DFT results

According to HSE06 hybrid DFT, Sc<sub>2</sub>CS (space group R-3m) has a calculated E<sub>g</sub> of 0.22 eV.
At the PBEsol, harmonic level, Ho2RuGa (space group P4/mmm) shows a highest phonon frequency calculated with PBEsol of 178 1/cm, a largest imaginary phonon frequency from PBEsol (shown as negative, 0 if none) of 0 1/cm, a lowest zone-centre optic phonon wavenumber calculated with PBEsol (negative when imaginary) of 79 1/cm, an average Ru vibrational frequency (PBEsol) of 124 1/cm, a 1D u<sub>rms</sub> (Ru, 298 K, PBEsol) of 0.084 angstrom and a 1D u<sub>rms</sub> (Ru, 0 K, PBEsol) of 0.0385 angstrom.
According to r2SCAN meta-GGA, Sc<sub>2</sub>GeS (space group I4<sub>1</sub>/amd) has a r2SCAN square-wire resistivity ρ (w = 8 nm, T = 300 K) of 62.2 micro-ohm cm.
According to RPBE, Ti<sub>3</sub>B<sub>2</sub>C<sub>2</sub> (space group R-3m) (compare: mixture) has an electronic band gap from the Hammer–Hansen–Nørskov (RPBE) functional of 0.00 eV.
At the r2SCAN meta-GGA level, Zr<sub>2</sub>SnO<sub>6</sub> (space group P312) shows a V/N of 12.5 Å^3/atom.
According to optB86b-vdW, TiOI<sub>2</sub> (space group Imm2) has a formation energy of -1.56 eV atom⁻¹.
According to r2SCAN, of the electrons alone, at long wavelengths, Ca<sub>2</sub>CdAs<sub>2</sub> (space group Cmc2<sub>1</sub>) has a refractive index (RI) of 3.032 and a birefringence magnitude of 0.087.
According to Boltzmann equation in r2SCAN, Sm<sub>3</sub>Ga<sub>5</sub>SiO<sub>14</sub> (space group P3) (temperature: 300) has an isotropic average of the lattice thermal conductivity at 300 K at the r2SCAN level of 1.27 W m-1 K-1, a lowest directional κ<sub>L</sub> at 300 K (r2SCAN, phonon BTE) of 1.04 W m-1 K-1, a r2SCAN Boltzmann-transport lattice thermal conductivity anisotropy (highest/lowest direction) at 300 K of 1.67, a mode-averaged phonon linewidth normalized by frequency at 300 K with the r2SCAN meta-GGA of 5.3 % and a ratio of coherence conductivity κ<sub>c</sub> to total lattice thermal conductivity κ<sub>L</sub> at 300 K (BTE with the r2SCAN functional) of 52 %.
According to DFT (PBEsol), Pt<sub>3</sub>Hg (space group P4/mmm) has a magnetization M of 0.00 μB per atom.
According to phonons alone in r2SCAN, at 300 K, La2IrI (space group R-3m, no. 166) has a r2SCAN electron mean free path at 300 K of 7.0 nm.
According to HSE06 hybrid DFT, BaSb<sub>2</sub>O<sub>6</sub> (barium metaantimonate) (space group P-31m) has a calculated E<sub>g</sub> of 4.88 eV.
According to HSE06 hybrid DFT, Ba<sub>2</sub>SbI (space group R-3m) has a calculated min. direct gap of 1.60 eV.